r2SCAN+rVV10 gives R-3m AgScO2(11-20) on P42/nmc HfO2(101) a work of separation of 1.29 J/m², a shortest distance across of 1.99 Å and an interface dipole of -0.935 eV.